Q: What does vdW-DF3-opt2 give for the (100) surface of RuNiCaGe2 (I-4m2) (8.0 Å thick film)?
A: The electronic DOS in a window of about ±0.2 eV centered on the Fermi energy is 0.519 states/eV per atom.

Q: What does WC give for Ni3Co3W2 (R32) (remark: doubtful: it includes the strain energy of another functional's geometry)?
A: The formation energy from the elements is 0.0 eV/atom.

Q: What does r2SCAN+D3(BJ)-ATM give for the (11-20) surface of MgCu2In (P63/mmc) (10.9 Å film)?
A: The work function Φ is 4.5 eV.

Q: What does HSE give for HgPbSe2 (P3m1)?
A: The cell volume per atom is 30 A^3/atom.

Task: estimate the r²SCAN result for a Pb-on-Hg substitution in Hg3Ta (Pm-3m) (with 4.17% lead).
Answer: lattice constant a 4.316 Å, ⟨d⟩ from the doped site to its 12 NNs 3.083 Å and atomic volume change ΔΩ/Ω_0 0.735 %

Q: What does vdW-DF2 give for the (110) surface of Ti2CO (I41/amd) (6.0 Å thick film)?
A: The electronic DOS in a window of about ±0.2 eV centered on the Fermi energy is 0.647 states/eV per atom.

Q: What does MACE-MPA-0 (machine-learned potential) give for Sc5ZrIn4 (P4/mmm) (remark: doubtful: it relaxed to a cell whose proportions differ from the given one's by over 8%)?
A: The wavenumber of the lowest-lying optical phonon at the Brillouin zone centre (negative if imaginary) is 45.84 1/cm.

Q: What does HSE12 give for a 2D form of InGeTe3 (P-31m) (number of layers: 4) (remark: doubtful)?
A: The electron band mass is 0.44 mₑ.

Q: What does DFT-LDA give for the (100) surface of PdCuGa (I4mm) (7.7 Å film) (remark: doubtful: it includes the strain energy of another functional's geometry)?
A: The surface formation energy is 1.7 J/m^2.

Q: What does GGA-PBEsol give for a (101) film of TaRu3Ge2 (about 11 Å thick (on the ordered crystal's own axes), with Pt for the outermost Ru)?
A: The electronic DOS in a window of about ±0.2 eV centered on the Fermi energy is 0.494 states/eV per atom.

Task: estimate the GGA-PBEsol result for RuTaLiSi (F-43m).
Answer: cell volume per atom 13 A^3/atom

Q: What does HISS+SOC give for the (11-20) surface of PdSrSb (P-6m2) (11.3 Å thick film)?
A: The work function Φ is 4.0 eV.

Q: What does r2SCAN+SOC give for the (10-10) surface of Pb2MgSe3 (P-3m1) (3.6 Å thick film)?
A: The surface formation energy is 0.4 J/m^2.

Task: estimate the rMS-RPBEl result for strontium scandate (Cmcm) (remark: doubtful: it includes the strain energy of another functional's geometry).
Answer: formation energy from the elements -3.2 eV/atom

Task: estimate the PET-MAD-S 1.6 (machine-learned potential) result for ThCsS2F (P21/m).
Answer: K_0 24 GPa

Task: estimate the HSE06+D3(BJ) result for a S-on-O substitution in HHgOF (P212121) (substitution level 1/8) (remark: doubtful: it includes the strain energy of another functional's geometry).
Answer: substitution energy E_sub 1.0 eV